First-principles data

compound	space group	case	method	remark	result
Ta2N (ditantalum nitride)	P-31m, no. 162	manganese replacing nitrogen (Mn_N), lowest-energy inequivalent site	PBEsol on r2SCAN geometries	not checked against measurements	solution energy (against bulk Mn and N2) 6.94 eV
Zn_i in amorphous MgAl2O4	-	defect charge 0, energetically preferred site of each cell, arithmetic mean over cells	HSE06 on r2SCAN geometries	not checked against measurements; a learned potential made the glass	solution energy (against a free Zn atom) 0.98 eV
Co_i in amorphous Al2O3	-	total charge +2, EF halfway between the band edges, sample mean over cells with the metal at each cell's lowest-energy site	PBEsol on r2SCAN geometries	not checked against measurements; a learned potential made the glass	solution energy (against bulk Co) 2.10 eV; solution energy (against a free Co atom) -3.72 eV
WN (tungsten mononitride)	Pm-3m, no. 221	molybdenum interstitial (Mo_i)	PBEsol on r2SCAN geometries	not checked against measurements	solution energy (against bulk Mo) 0.03 eV
Rh interstitial in hydrogenated amorphous silicon nitride (a-SiN:H, 20 at.% H)	-	total charge +3, EF halfway between the band edges, sample mean over cells with the metal at each cell's lowest-energy site	r2SCAN+rVV10 on r2SCAN geometries	not checked against measurements; the glass is a bond-switching model; the glass settled further in some cells; the guest binds to a flaw of the glass in some cells	solution energy (against bulk Rh) 6.35 eV; solution energy (against a free Rh atom) 0.56 eV
Rb_i in amorphous Al2O3	-	total charge +1, EF halfway between the band edges, sample mean over cells with the metal at each cell's lowest-energy site	PBEsol on r2SCAN geometries	not checked against measurements; a learned potential made the glass	solution energy (against bulk Rb) -0.71 eV; solution energy (against a free Rb atom) -1.54 eV
TaSi2 (tantalum disilicide)	P6222, no. 180	zinc interstitial (Zn_i)	r2SCAN	not checked against measurements	solution energy (against bulk Zn) 3.93 eV
CoSi2 (cobalt disilicide)	Fm-3m, no. 225	tungsten replacing silicon (W_Si), element-rich limits at μi = μi(pure element) or where a vacancy formation energy reaches zero, other compounds neglected	PBEsol on r2SCAN geometries	not checked against measurements	solution energy (Co-rich, W from bulk W) 0.28 eV; solution energy (Si-rich, W from bulk W) 1.15 eV